Calculated properties

Q: What does scalar-relativistic LDA give for the isolated neutral Na–Ge diatomic system (lowest electronic state found, relative to the separate atoms) (remark: not checked against measurements)?
A: The interaction energy (1 Å apart) is 54.89 eV, the interaction energy (1.1 Å apart) is 35.10 eV, the interaction energy (1.2 Å apart) is 23.21 eV, the interaction energy (1.3 Å apart) is 15.80 eV, the interaction energy (1.4 Å apart) is 10.92 eV and the interaction energy (1.5 Å apart) is 7.489 eV.

Q: What does scalar-relativistic ωB97M-V give for the isolated neutral N–Cu diatomic system (lowest electronic state found, relative to the separate atoms) (remark: not checked against measurements)?
A: The interaction energy (1.5 Å apart) is -0.910 eV.

Q: What does scalar-relativistic PBE0 give for the isolated neutral Cl–Zn diatomic system (lowest electronic state found, relative to the separate atoms) (remark: not checked against measurements)?
A: The interaction energy (1.1 Å apart) is 45.39 eV, the interaction energy (1.2 Å apart) is 28.88 eV, the interaction energy (1.3 Å apart) is 17.75 eV, the interaction energy (1.4 Å apart) is 10.30 eV, the interaction energy (1.5 Å apart) is 5.380 eV and the interaction energy (1.6 Å apart) is 2.194 eV.

Q: What does scalar-relativistic CCSD(T) give for the isolated neutral F–Ni diatomic system (lowest electronic state found, relative to the separate atoms) (remark: not checked against measurements)?
A: The interaction energy (0.9 Å apart) is 51.02 eV, the interaction energy (1 Å apart) is 28.56 eV, the interaction energy (1.1 Å apart) is 14.53 eV, the interaction energy (1.2 Å apart) is 6.004 eV, the interaction energy (1.3 Å apart) is 0.975 eV and the interaction energy (1.4 Å apart) is -1.873 eV.

Q: What does scalar-relativistic PBE0 give for the isolated neutral Kr–Ir diatomic system (lowest electronic state found, relative to the separate atoms) (remark: not checked against measurements; lacks spin-orbit coupling, which matters here)?
A: The interaction energy (1.8 Å apart) is 5.892 eV, the interaction energy (2 Å apart) is 2.085 eV, the interaction energy (2.2 Å apart) is 0.847 eV, the interaction energy (2.4 Å apart) is 0.535 eV, the interaction energy (2.6 Å apart) is 0.189 eV and the interaction energy (2.8 Å apart) is 0.048 eV.

Task: estimate the scalar-relativistic PBE0 result for the isolated neutral Rh–Os diatomic system (lowest electronic state found, relative to the separate atoms) (remark: not checked against measurements).
Answer: interaction energy (0.4 Å apart) 7710.4 eV, interaction energy (0.45 Å apart) 5337.9 eV, interaction energy (0.5 Å apart) 3777.2 eV, interaction energy (0.6 Å apart) 2040.4 eV, interaction energy (0.7 Å apart) 1168.0 eV and interaction energy (0.8 Å apart) 678.4 eV

Task: estimate the scalar-relativistic MP2 result for the isolated neutral B–Ar diatomic system (lowest electronic state found, relative to the separate atoms) (remark: not checked against measurements).
Answer: interaction energy (0.7 Å apart) 114.9 eV, interaction energy (0.8 Å apart) 73.70 eV, interaction energy (0.9 Å apart) 46.39 eV, interaction energy (1 Å apart) 29.13 eV, interaction energy (1.1 Å apart) 18.48 eV and interaction energy (1.2 Å apart) 11.96 eV

Task: estimate the scalar-relativistic r²SCAN result for the isolated neutral Co–W diatomic system (lowest electronic state found, relative to the separate atoms) (remark: not checked against measurements).
Answer: interaction energy (0.7 Å apart) 698.9 eV, interaction energy (0.8 Å apart) 386.5 eV and interaction energy (0.9 Å apart) 220.6 eV

Task: estimate the scalar-relativistic PBE0 result for the isolated neutral Si–Re diatomic system (lowest electronic state found, relative to the separate atoms) (remark: not checked against measurements; lacks spin-orbit coupling, which matters here).
Answer: interaction energy (0.9 Å apart) 186.1 eV, interaction energy (1 Å apart) 116.7 eV, interaction energy (1.1 Å apart) 73.75 eV, interaction energy (1.2 Å apart) 47.19 eV, interaction energy (1.3 Å apart) 29.96 eV and interaction energy (1.4 Å apart) 18.19 eV

Task: estimate the scalar-relativistic CCSD(T) result for the isolated neutral Br–Kr diatomic system (lowest electronic state found, relative to the separate atoms) (remark: not checked against measurements).
Answer: interaction energy (0.6 Å apart) 1124.1 eV, interaction energy (0.7 Å apart) 637.3 eV, interaction energy (0.8 Å apart) 390.2 eV, interaction energy (0.9 Å apart) 253.5 eV, interaction energy (1 Å apart) 170.4 eV and interaction energy (1.1 Å apart) 115.6 eV

Q: What does scalar-relativistic PBE0 give for the isolated neutral Rh–Ir diatomic system (lowest electronic state found, relative to the separate atoms) (remark: not checked against measurements)?
A: The interaction energy (0.4 Å apart) is 7800.3 eV, the interaction energy (0.45 Å apart) is 5402.6 eV, the interaction energy (0.5 Å apart) is 3832.5 eV, the interaction energy (0.6 Å apart) is 2080.0 eV, the interaction energy (0.7 Å apart) is 1192.7 eV and the interaction energy (0.8 Å apart) is 692.8 eV.

Task: estimate the scalar-relativistic MP2 result for the isolated neutral Al–Sn diatomic system (lowest electronic state found, relative to the separate atoms) (remark: not checked against measurements).
Answer: interaction energy (0.2 Å apart) 11481.6 eV, interaction energy (0.25 Å apart) 7071.9 eV, interaction energy (0.3 Å apart) 4700.7 eV, interaction energy (0.35 Å apart) 3277.4 eV, interaction energy (0.45 Å apart) 1666.0 eV and interaction energy (0.5 Å apart) 1227.9 eV